intermetallic Y3TaRu4 in P4/mmm | r²SCAN | C11 283 GPa | C12 86.9 GPa | C13 87.0 GPa | C33 250 GPa | C44 53.1 GPa | C66 52.6 GPa
Zr3Cu4Ge6 in I4/mmm | r²SCAN | DOS at E_F 0.23 per eV per atom
Ba2FeIr3O12 (barium iron iridium oxide) in R-3m | r²SCAN | DOS at E_F 0.23 per eV per atom
La4GaCBi in Cmcm | r²SCAN | CIELAB lightness L* 72 | a* -1 | b* 3 | C*_ab 3
In2Ir2RhY3Zn in Amm2 | r²SCAN | atomic volume 20.4 Å³ per atom
NbPt6Ag in P4/mmm | r²SCAN | DOS at the Fermi level (SOC included) 0.77 per eV per atom
CsBa2Mn2F11 (cesium barium manganese fluoride) in I4/mmm | r2SCAN+U | electron effective mass m* 7.80 m₀
Ca2AuAs2 (calcium gold arsenide) in C2/m | r²SCAN | wavelength at the reflectance minimum 560 nm | dip reflectance 37 %
HfPdSi (hafnium palladium silicide) in Pnma | r²SCAN | Hf 5d orbital occupancy per atom 3.1 | occupied Hf 5d band centre relative to E_F -2.67 eV | Pd 4d orbital occupancy per atom 9.2 | occupied Pd 4d band centre relative to E_F -4.21 eV | Si 3p orbital occupancy per atom 3.1 | occupied Si 3p band centre relative to E_F -3.61 eV
Ca2BiCrO6 (calcium bismuth chromium oxide) in Cmc21 | HSE06 | calculated smallest direct gap 2.47 eV | calculated electronic band gap E_g with SOC included 2.47 eV
intermetallic NbVIr2Sn2 in Pm | r²SCAN | calculated E_gap 0.56 eV
intermetallic Sr4Mg3Ir2 in C2/m | r²SCAN | DOS at E_F 0.55 per eV per atom